DFT results

Formula & Symmetry & System & Theory & Remark & Result \\
\hline
wurtzite aluminum nitride & - & oxygen at an interstitial site, overall spin moment 1 μB when the defect charge is -1, 0 μB when it is -2, metastable arrangement when it is -2 & DD-r²SCAN & one charge is never the lowest (negative U); such values missed their lab check & relaxation energy (charge -1, from the geometry of charge -2) 1.65 eV; relaxation energy (charge -2, from the geometry of charge -1) 1.90 eV \\
bixbyite indium oxide & - & tellurium on the oxygen site, μ_tot(q = +4) = 0 μB, μ_tot(q = +3) = 1 μB & DD-r²SCAN & it has rearranged away from the named sites; one charge is never the lowest (negative U); such values missed their lab check & relaxation energy (charge +4, from the geometry of charge +3) 1.32 eV; Huang Rhys factor (charge +4, from the geometry of charge +3) 53; effective phonon energy (charge +4, along the +4/+3 configuration coordinate) 22 meV; effective phonon energy (charge +3, along the +4/+3 configuration coordinate) 22 meV \\
antiferrodistortive strontium titanate & - & aluminum on the titanium site, μ_tot(q = +1) = 2 μB, μ_tot(q = 0) = 1 μB & HISS & one charge is never the lowest (negative U); depends on the cell's size; may include a distortion of the host itself; from an extrapolated curve; such values missed their lab check & relaxation energy (charge +1, from the geometry of charge 0) 1.32 eV; Huang Rhys factor (charge +1, from the geometry of charge 0) 31 \\
ferroelectric orthorhombic hafnium oxide & - & indium on the hafnium site, μ_tot(q = -1) = 0 μB, μ_tot(q = -2) = 1 μB & r2SCAN & one charge is never the lowest (negative U); one charge would lose its carrier to a band; from an extrapolated curve; such values missed their lab check & relaxation energy (charge -2, from the geometry of charge -1) 0.57 eV; Huang Rhys factor (charge -2, from the geometry of charge -1) 17 \\
3C-silicon carbide & - & silver on the silicon site, μ_tot(q = 0) = 3 μB, μ_tot(q = -1) = 2 μB & DD-r²SCAN & the spin is unsure; such values missed their lab check & relaxation energy (charge 0, from the geometry of charge -1) 0.26 eV; Huang Rhys factor (charge 0, from the geometry of charge -1) 3.9; effective phonon energy (charge 0, along the 0/-1 configuration coordinate) 55 meV; relaxation energy (charge -1, from the geometry of charge 0) 0.26 eV; Huang Rhys factor (charge -1, from the geometry of charge 0) 3.9; effective phonon energy (charge -1, along the 0/-1 configuration coordinate) 57 meV \\
theta-Al2O3 & C2/m & N on O's site, on the O site with 3 Al neighbours at a mean 1.79 Å, net spin 1 μB at charge 0 and 0 μB at charge -1, in a metastable form at charge -1 & HSE06 & such values missed their lab check & relaxation energy (charge 0, from the geometry of charge -1) 1.29 eV; Huang Rhys factor (charge 0, from the geometry of charge -1) 18; effective phonon energy (charge 0, along the 0/-1 configuration coordinate) 65 meV; relaxation energy (charge -1, from the geometry of charge 0) 1.33 eV; Huang Rhys factor (charge -1, from the geometry of charge 0) 18; effective phonon energy (charge -1, along the 0/-1 configuration coordinate) 68 meV \\
diamond cubic silicon & Fd3̄m & pair made of substitutional nitrogen and carbon at an interstitial site, μ_tot(q = +1) = 0 μB, μ_tot(q = 0) = 1 μB & DD-r²SCAN & such values missed their lab check & relaxation energy (charge +1, from the geometry of charge 0) 0.24 eV; Huang Rhys factor (charge +1, from the geometry of charge 0) 9.3; effective phonon energy (charge +1, along the +1/0 configuration coordinate) 26 meV; relaxation energy (charge 0, from the geometry of charge +1) 0.17 eV; Huang Rhys factor (charge 0, from the geometry of charge +1) 5.7; effective phonon energy (charge 0, along the +1/0 configuration coordinate) 31 meV \\
monoclinic zirconia & P2₁/c & platinum on the zirconium site, overall spin moment 1 μB when the defect charge is -1, 0 μB when it is -2, metastable arrangement when it is -2 & HSE06 & one charge is never the lowest (negative U); such values missed their lab check & relaxation energy (charge -1, from the geometry of charge -2) 1.24 eV; Huang Rhys factor (charge -1, from the geometry of charge -2) 31; effective phonon energy (charge -1, along the -1/-2 configuration coordinate) 35 meV; relaxation energy (charge -2, from the geometry of charge -1) 1.16 eV; Huang Rhys factor (charge -2, from the geometry of charge -1) 34; effective phonon energy (charge -2, along the -1/-2 configuration coordinate) 29 meV \\
cubic boron arsenide & - & titanium on the boron site, overall spin moment 0 μB when the defect charge is +1, 1 μB when it is 0, metastable arrangement when it is +1 & HISS & such values missed their lab check & relaxation energy (charge +1, from the geometry of charge 0) 0.04 eV; Huang Rhys factor (charge +1, from the geometry of charge 0) 1.3; effective phonon energy (charge +1, along the +1/0 configuration coordinate) 32 meV; relaxation energy (charge 0, from the geometry of charge +1) 0.04 eV; Huang Rhys factor (charge 0, from the geometry of charge +1) 1.3; effective phonon energy (charge 0, along the +1/0 configuration coordinate) 32 meV \\
zinc-blende gallium phosphide & - & rhenium on the gallium site, μ_tot(q = +1) = 1 μB, μ_tot(q = 0) = 0 μB & r2SCAN & such values missed their lab check & relaxation energy (charge +1, from the geometry of charge 0) 0.08 eV; Huang Rhys factor (charge +1, from the geometry of charge 0) 2.9; effective phonon energy (charge +1, along the +1/0 configuration coordinate) 23 meV; relaxation energy (charge 0, from the geometry of charge +1) 0.08 eV; Huang Rhys factor (charge 0, from the geometry of charge +1) 2.9; effective phonon energy (charge 0, along the +1/0 configuration coordinate) 24 meV \\
IGZO (InGaZnO₄) & P2/m & pair made of tungsten on the indium site and a vacant gallium site, ordered cation arrangement, at the In site with 6 O nearest neighbours, mean distance 2.19 Å, net magnetization 2 μB in charge state +2 and 1 μB in charge state +1 & r2SCAN & one charge would lose its carrier to a band; from an extrapolated curve; such values missed their lab check & relaxation energy (charge +2, from the geometry of charge +1) 0.44 eV; Huang Rhys factor (charge +2, from the geometry of charge +1) 13 \\
wurtzite zinc oxide & P6₃mc & pair made of silicon on the zinc site and hydrogen at an interstitial site, μ_tot(q = +2) = 1 μB, μ_tot(q = +1) = 0 μB & HISS & one charge is never the lowest (negative U); the pair isn't bound at some charges; such values missed their lab check & relaxation energy (charge +2, from the geometry of charge +1) 1.71 eV; Huang Rhys factor (charge +2, from the geometry of charge +1) 38; effective phonon energy (charge +2, along the +2/+1 configuration coordinate) 42 meV; relaxation energy (charge +1, from the geometry of charge +2) 1.53 eV; Huang Rhys factor (charge +1, from the geometry of charge +2) 26; effective phonon energy (charge +1, along the +2/+1 configuration coordinate) 57 meV \\